Crystal	Space group	Functional	Remark	Energy of mixing from RbNa2H3 and RbLi2H3 in the Immm structure [meV/atom]
Rb$_2$NaLi$_3$H$_6$	C2	r2SCAN+D3(BJ)	doubtful: the cell and its end members may not have kept one structure	11.34
RbNaLiH3	Imm2, orthorhombic	DFT-r2SCAN	doubtful: the cell and its end members may not have kept one structure	15.69